Calculated properties

When an H atom (neighbours In at 1.76 Å (which has 4 O); nearest O at 2.60 and 2.62 Å) at an O vacancy holding two H (charge 0; as two H on metals; the missing O was bonded to 2 In and 2 Zn; nearest metals In at 2.0 Å, Zn at 2.0 Å, Zn at 2.2 Å, In at 2.7 Å and Ga at 3.3 Å) in amorphous InGaZnO4 generated with a cooling rate of 3 K/ps is calculated with r2SCAN meta-GGA (remark: such values missed their lab check, which had only other elements; a learned potential made the glass), the quadrupolar coupling C_Q(²H) is 0.051 MHz and the asymmetry parameter of the nuclear quadrupole interaction is 0.22.
We ran r2SCAN meta-GGA on an H atom (neighbours Ga at 1.60 Å (which has 3 O), Zn at 1.93 Å (3 O); nearest O at 2.55 and 2.61 Å) at an O vacancy holding two H (charge 0; as two H on metals; the missing O was bonded to 2 Ga and 1 Zn; nearest metals Ga at 1.8 Å, Ga at 1.9 Å, Zn at 2.5 Å, Ga at 2.6 Å and Zn at 3.2 Å) in amorphous In-Ga-Zn oxide (In:Ga:Zn = 1:3:6) (remark: such values missed their lab check, which had only other elements; a learned potential made the glass) and found that its quadrupolar coupling C_Q(²H) is 0.062 MHz and its asymmetry parameter of the nuclear quadrupole interaction is 0.34.
When an H atom (neighbours Ga at 1.52 Å (which has 3 O); nearest O at 2.26 and 2.76 Å) at interstitial H (charge -1; as H on metal; nearest metals Ga at 1.5 Å, Ga at 2.6 Å, Zn at 2.9 Å, Zn at 3.0 Å and Ga at 3.1 Å) in amorphous Ga-Zn mixed oxide with a molar Ga-to-Zn ratio of 1:2 is calculated with LAK on r²SCAN geometries (remark: such values missed their lab check, which had only other elements; a learned potential made the glass; usually not the lowest form at this charge; includes a lasting rearrangement of the glass), the quadrupolar coupling C_Q(²H) is 0.085 MHz and the asymmetry parameter of the nuclear quadrupole interaction is 0.09.
We ran HSE06 on r²SCAN geometries on an H atom (neighbours Zn at 1.71 Å (which has 3 O), In at 1.86 Å (4 O); nearest O at 2.67 and 2.78 Å) at interstitial H (charge -1; as H on metal; nearest metals Zn at 1.7 Å, In at 1.8 Å, In at 2.6 Å, In at 3.3 Å and Ga at 3.7 Å) in a-InGaZnO (In:Ga:Zn = 3:2:1) (remark: such values missed their lab check, which had only other elements; a learned potential made the glass; usually not the lowest form at this charge) and found that its quadrupolar coupling C_Q(²H) is 0.070 MHz and its asymmetry parameter of the nuclear quadrupole interaction is 0.29.
When an H atom (of a hydroxyl; nearest O at 0.986 and 1.74 Å; its O has Zn at 1.99 Å (which has 4 O), Zn at 2.03 Å (4 O), Zn at 2.12 Å (6 O)) at interstitial H (charge +1; as a hydroxyl; nearest metals Zn at 2.3 Å, Zn at 2.4 Å, In at 2.5 Å, Zn at 2.5 Å and Zn at 2.6 Å) in amorphous In-Zn mixed oxide with a molar In-to-Zn ratio of 1:2 is calculated with LAK on r²SCAN geometries (remark: such values missed their lab check, which had only other elements; a learned potential made the glass), the quadrupolar coupling C_Q(²H) is 0.221 MHz and the asymmetry parameter of the nuclear quadrupole interaction is 0.05.
We ran r2SCAN meta-GGA on an H atom (of a hydroxyl; nearest O at 1.027 and 1.47 Å; its O has In at 2.23 Å (which has 6 O), In at 2.24 Å (5 O), In at 2.35 Å (6 O)) at interstitial H (charge -1; as a hydroxyl; nearest metals In at 2.3 Å, In at 2.4 Å, In at 2.7 Å, In at 2.9 Å and In at 2.9 Å) in amorphous In-Ga mixed oxide with a molar In-to-Ga ratio of 3:1 (remark: such values missed their lab check, which had only other elements; a learned potential made the glass; metals trap two of the electrons, and in HSE06 such forms are almost never as stable as charge +1) and found that its quadrupolar coupling C_Q(²H) is 0.134 MHz and its asymmetry parameter of the nuclear quadrupole interaction is 0.15.
When an H atom (neighbours Zn at 1.64 Å (which has 3 O), Zn at 1.90 Å (4 O); nearest O at 2.78 and 2.83 Å; H at 1.88 Å) at two interstitial H from a split H2 (charge 0; as one H on metal and a hydroxyl; the metals nearest to either H are Zn at 1.6 Å, Zn at 1.9 Å, Ga at 2.3 Å, Zn at 2.5 Å and In at 2.7 Å) in a-InGaZnO (In:Ga:Zn = 3:1:2) is calculated with LAK on r²SCAN geometries (remark: such values missed their lab check, which had only other elements; a learned potential made the glass; includes a lasting rearrangement of the glass), the quadrupolar coupling C_Q(²H) is 0.052 MHz and the asymmetry parameter of the nuclear quadrupole interaction is 0.47.
When an H atom (neighbours Ga at 1.56 Å (which has 3 O), In at 2.24 Å (5 O); nearest O at 2.69 and 2.85 Å) at an O vacancy holding one H (charge -1; as H on metal; the missing O was bonded to 2 In and 1 Ga; nearest metals Ga at 1.9 Å, In at 2.3 Å, In at 2.5 Å, In at 3.6 Å and Ga at 3.7 Å) in amorphous In-Ga mixed oxide with a molar In-to-Ga ratio of 1:1 is calculated with r2SCAN meta-GGA (remark: such values missed their lab check, which had only other elements; a learned potential made the glass; it may ionize in a larger cell; metals trap two of the electrons, and in HSE06 such forms are almost never as stable as charge +1), the quadrupolar coupling C_Q(²H) is 0.082 MHz and the asymmetry parameter of the nuclear quadrupole interaction is 0.10.
We ran LAK on r²SCAN geometries on an H atom (neighbours Zn at 1.58 Å (which has 3 O), Zn at 1.88 Å (2 O); nearest O at 2.79 and 2.97 Å) at an O vacancy holding one H (charge -1; as H on metal; the missing O was bonded to 1 In and 2 Zn; nearest metals Zn at 1.8 Å, In at 2.4 Å, Zn at 2.4 Å, In at 3.4 Å and Zn at 3.7 Å) in amorphous In-Zn mixed oxide with a molar In-to-Zn ratio of 1:1 (remark: such values missed their lab check, which had only other elements; a learned potential made the glass; it may ionize in a larger cell; metals trap two of the electrons, and in HSE06 such forms are almost never as stable as charge +1) and found that its quadrupolar coupling C_Q(²H) is 0.059 MHz and its asymmetry parameter of the nuclear quadrupole interaction is 0.52.
We ran LAK on r²SCAN geometries on an H atom (of a hydroxyl; nearest O at 0.968 and 2.28 Å; its O has Zn at 2.15 Å (which has 4 O), In at 2.22 Å (6 O), Zn at 2.33 Å (5 O)) at interstitial H (charge -1; as a hydroxyl; nearest metals Zn at 2.5 Å, Zn at 2.8 Å, In at 2.8 Å, In at 2.8 Å and Zn at 2.8 Å) in amorphous In-Ga-Zn oxide (In:Ga:Zn = 5:1:3) (remark: such values missed their lab check, which had only other elements; a learned potential made the glass; it may ionize in a larger cell; metals trap two of the electrons, and in HSE06 such forms are almost never as stable as charge +1; includes a lasting rearrangement of the glass) and found that its quadrupolar coupling C_Q(²H) is 0.296 MHz and its asymmetry parameter of the nuclear quadrupole interaction is 0.01.
We ran HSE06 on r²SCAN geometries on an H atom (neighbours Zn at 1.77 Å (which has 3 O), Zn at 1.95 Å (3 O), In at 1.97 Å (5 O); nearest O at 2.88 and 2.92 Å) at an O vacancy holding one H (charge +1; as H on metal; the missing O was bonded to 1 In and 2 Zn; nearest metals Zn at 1.8 Å, Zn at 1.9 Å, In at 2.0 Å, In at 3.2 Å and In at 3.7 Å) in amorphous In-Zn mixed oxide with a molar In-to-Zn ratio of 5:1 (remark: such values missed their lab check, which had only other elements; a learned potential made the glass) and found that its quadrupolar coupling C_Q(²H) is -0.041 MHz and its asymmetry parameter of the nuclear quadrupole interaction is 0.50.
When an H atom (of a hydroxyl; nearest O at 0.965 and 2.47 Å; its O has Zn at 2.01 Å (which has 5 O), Zn at 2.15 Å (5 O), In at 2.19 Å (6 O)) at interstitial H (charge -1; as a hydroxyl; nearest metals Zn at 2.4 Å, In at 2.5 Å, Zn at 2.8 Å, Zn at 2.8 Å and Zn at 2.9 Å) in amorphous In-Zn mixed oxide with a molar In-to-Zn ratio of 2:1 is calculated with LAK on r²SCAN geometries (remark: such values missed their lab check, which had only other elements; a learned potential made the glass; it may ionize in a larger cell; metals trap two of the electrons, and in HSE06 such forms are almost never as stable as charge +1; includes a lasting rearrangement of the glass), the quadrupolar coupling C_Q(²H) is 0.307 MHz and the asymmetry parameter of the nuclear quadrupole interaction is 0.04.